First-principles data

rev-vdW-DF2 gives NH/η2-CuAl(001) (Al/Cu-terminated, b < c < a setting) (1.23 nm² surface supercell) (remark: not checked against measurements; the surface itself rearranges; at best metastable in rev-vdW-DF2) a mean energy of formation per adsorbate from NH3(g) and H2(g) at 8.9 per nm² of -0.69 eV.
GGA-PBEsol gives silicon atoms randomly occupying aluminum lattice sites in nickel monoaluminide in Pm-3m (c = 25.0/100 per lattice site, or 50% relative to Al sites only) a density of 6.36 g/cm^3 and a volume dilatation referred to a perfect lattice of as many sites (uncertain by no less than 0.5 percentage points) of -3.6 %.
HSE gives interstitial Zn near the interface of a-SiO2 on a-InGaZnO4 (interface model 2) (3.9 Å into the amorphous SiO2 from interface 2, bonded to 3 O at charge +2, unbonded at charge 0) (remark: one site in one model) a net spin magnetic moment in charge state 0 of 0.00 Bohr magnetons and a Q(Zn) from IAO analysis, charge state 0 of 0.17 e.
HSE06 on r2SCAN geometries gives an O atom (bonded to 2 Ga; 2.26 Å from the defect) at interstitial H (charge -1; as a hydroxyl; nearest metals Ga at 2.4 Å, Ga at 2.5 Å, Ga at 2.8 Å, In at 2.9 Å and In at 3.2 Å) in indium gallium oxide (amorphous, 1 In per 2 Ga) (remark: such values missed their lab check; a learned potential made the glass; metals trap two of the electrons, and in HSE06 such forms are almost never as stable as charge +1; includes a lasting rearrangement of the glass) a ¹⁷O QCC (C_Q) of -5.32 MHz.
HSE predicts that a Ta_Al center in α-aluminium oxide in R-3c (charge state -1, total spin 3/2, approximate point group C3) has a sum of Al atomic spin populations of 0.14 electrons, a sum of O atomic spin populations of 0.81 electrons and a sum of Ta atomic spin populations of 2.04 electrons.
r2SCAN with semicore states predicts that an O atom (bonded to 3 In and 1 Zn at 1.98 to 2.30 Å) in a-InGaZnO (In:Ga:Zn = 5:1:6) (no defects, quench #6) (remark: such values missed their lab check; a learned potential made the glass; the sign means little, as η is near 1) has a ¹⁷O QCC (C_Q) of -1.48 MHz.
PBEsol on HSE06 geometries gives Ta on Ga's site in zinc-blende GaP in F-43m (charge 0, spin 1, about Td symmetry, nucleus: Ga with 4 P at 2.36 Å, 7.72 Å from the atom with the most spin, mean of 12 alike) (remark: the isotropic part lacks core polarization) an isotropic hyperfine parameter a(⁶⁹Ga) of 4.34 MHz and a ⁶⁹Ga anisotropic hyperfine parameter b (A∥ = a + 2b) of 0.20 MHz.
transition-state theory on r2SCAN+rVV10 with rev-vdW-DF2's prefactor gives an isolated Pd adatom on the bare RuAl(110) surface (remark: this method missed its lab check on barriers; the program warned about an electronic state; the slab's magnetism may be an artefact) a hopping rate per path in the easiest direction at 25 °C of 7100 s⁻¹, a hopping rate per path in the easiest direction at 100 °C of 360000 s⁻¹, a hopping rate per path in the easiest direction at 250 °C of 3.2e+07 s⁻¹ and a hopping rate per path in the easiest direction at 400 °C of 3.9e+08 s⁻¹.
HSE06 ΔSCF on r2SCAN+rVV10 geometries gives a C atom (in C8H23HfN4; bonded to 2 H and N, and to C of the surface) of reacted Hf(NMe2)4 (split into C8H23HfN4 (on C) and H (on C)) on bare diamond(100), with symmetric dimers (2×1) (coverage 0.99 per nm²) (remark: its lab check passed, but had no case like this; other products may be lower) a C 1s binding energy (referenced to the vacuum level of the adsorbate-free surface, calibrated to one measured line) of 291.22 eV and a C 1s chemical shift referenced to the substrate's own C 1s line of 0.22 eV.
r2SCAN+rVV10 gives a Pca2_1 Hf0.5Zr0.5O2(001) ferroelectric capacitor with Si-terminated CoSi2(001) electrodes under short-circuit boundary conditions (8 cation planes thick, ordered alloy, fluorite-type CoSi2 strained to fit the film, abrupt single-domain model, polarization counted from cubic fluorite, with 1/2 O removed and 1/2 N added for each outermost cation at its top interface) (remark: not checked against measurements; the electrode is strained by up to 5.1%; such voltages were far off in lab checks, mostly with the wrong sign) a V_bi at D = 0 (top electron barrier minus bottom) of 0.21 V.
optB88-vdW//rev-vdW-DF2 gives CoCp2 adsorbed on Co/Si-terminated CoSi(100) precovered with 14.1 Si per nm² (1.56 nm² surface supercell) (remark: the same calculation in rev-vdW-DF2 missed its lab check on clean surfaces) an adsorption energy (negative values indicate binding) of -1.28 eV and an adsorption energy penalty vs. the clean surface (positive = weaker binding) of 0.13 eV.
r2SCAN+rVV10 gives tin(IV) sulfide in P-3m1 (1T polytype, uniaxial tension along [10-10], all other stress components relaxed) a separation of the tin–sulfur neighbours most extended by the load at 12.5% applied tensile strain of 2.805 Å.
GGA-PBEsol predicts that the band of the As-Si stretch of Si bonded to As and three C (one mode per cell) at the reacting site after the step SiMe3(NMe2) → SiMe3* + NMe2* on bare InAs(110) surface with no adsorbates (1.6 nm² supercell) (remark: the product may have lower forms) has a d_avg of the bonds involved in the stretching mode of 2.377 Å.
optB88-vdW//rev-vdW-DF2 predicts that CH2F2 on Rh(100) (remark: the same calculation in rev-vdW-DF2 missed its lab check on binding energies) has an adsorption Gibbs free energy ΔG_ads(T, p) at T = 200 °C and p = 10 Pa, harmonic approximation of 0.76 eV, an adsorption Gibbs free energy ΔG_ads(T, p) at T = 300 °C and p = 10 Pa, harmonic approximation of 0.97 eV and an adsorption Gibbs free energy ΔG_ads(T, p) at T = 400 °C and p = 10 Pa, harmonic approximation of 1.17 eV.
r2SCAN+rVV10//rev-vdW-DF2 gives the reaction SiH3Br* → SiH3* + Br* on Si-terminated HfSi(210) (axes b < c < a) (remark: the same calculation in rev-vdW-DF2 missed its lab check; it probably has a faster way to split) an activation energy from the adsorbed reactant of 0.54 eV and an apparent activation barrier, referenced to the gas-phase reactant of -1.31 eV.
TASK on r2SCAN geometries predicts that GaSb (F-43m) with 6.25% of the Ga atoms replaced by C (1.1×10²¹ cm⁻³) (non-SOC calculation, ordered array of charge-neutral dopants, undoped r2SCAN+rVV10 cell parameters) (remark: not checked against measurements; its carriers are neither clearly free nor bound) has a doping-induced valence band edge shift (aligned at the host cores) of -0.066 eV, a remaining spectral weight at the top of the valence band of 93 % and a proportion of the VBM wavefunction residing on C of 1.4 %.
r²SCAN gives tin in I41/amd (A5 (β-Sn) structure, shear system (110)[001], other stress components free to relax) (remark: past the first instability in r2SCAN) a ΔV/V_0 at shear strain γ = 10.5% of 0.5 %, a ΔV/V_0 at shear strain γ = 12.2% of 0.6 %, a ΔV/V_0 at shear strain γ = 14% of 0.8 % and a ΔV/V_0 at shear strain γ = 17.5% of 1.2 %.
rev-vdW-DF2 predicts that the band of the twist of CH2 bonded to two C (the higher in wavenumber of 2 such; one mode per cell) at the reacting site after the step O-H* + Ir(MeCp)(chd) → O-Ir(chd)* + MeCpH (chd = 1,3-cyclohexadiene) on α-cristobalite SiO2(101) slab bearing 4.9 single silanols (≡Si-OH) per square nanometer of surface (1.6 nm² supercell) (remark: such values missed their lab check in r2SCAN+rVV10; the product may have lower forms) has a harmonic frequency of 1218 1/cm.
r2SCAN-D4//ωB97X-D3(BJ) predicts that gaseous Zr(OMe)4(PH3) (name: tetramethoxo(phosphine)zirconium) (remark: not checked against measurements; the ion is at best metastable) has an adiabatic electron affinity of -0.10 eV and a VDE of the anion of 0.87 eV.
PBE0-D3(BJ)//ωB97X-D3(BJ) predicts that the gas-phase dissociative electron attachment e⁻ + CoF(iPr-amd) → CoF⁻ + iPr-amd (iPr-amd: N,N'-diisopropylacetamidinato) (remark: not checked against measurements) has a thermochemical threshold at 0 K of 2.56 eV.
r²SCAN gives the (N_Si + Pt_Si) complex in silicon (total magnetization (μB): 0 for q = +1, 1 for q = 0) (remark: one charge is never the lowest (negative U); such values missed their lab check) a PL FWHM (0 K, electron capture, initial charge +1) of 0.06 eV and a PL band width W(0 K) for hole capture by the 0 state of 0.11 eV.
HSE06 on r2SCAN geometries predicts that an O atom (bonded to 2 In and 2 Zn; 3.41 Å from the defect) at interstitial H (charge -1; as a hydroxyl; nearest metals In at 2.5 Å, In at 2.5 Å, In at 2.7 Å, Zn at 2.8 Å and In at 2.9 Å) in indium zinc oxide (amorphous, 1 In per 1 Zn) (remark: such values missed their lab check; a learned potential made the glass; it may ionize in a larger cell; metals trap two of the electrons, and in HSE06 such forms are almost never as stable as charge +1) has a ¹⁷O QCC (C_Q) of 4.64 MHz.
r2SCAN+rVV10 gives a top Ga atom (originally bonded to 5 F) carrying 1 NMe3 on GaF3(01-12) at its fivefold site (2.01 nm² cell) an atomic charge of Ga from Bader analysis of 2.14 e, a total Bader charge of the ligands of 0.25 e, a displacement of the Ga atom away from the surface of 0.48 Å, a d_min(Ga–surface) of 1.88 Å and a number of bonds still linking the Ga atom to the surface of 5.
HSE06 on r2SCAN+rVV10 geometries gives a 180° domain wall of (010) orientation in ZrO2 in its polar orthorhombic Pca2_1 structure (+1% biaxial strain across the polar axis, wall with polar layers in register and the tetragonal pattern reversed (locally Pbca)) (remark: not checked against measurements) a domain wall formation energy per unit area of 21.5 mJ/m².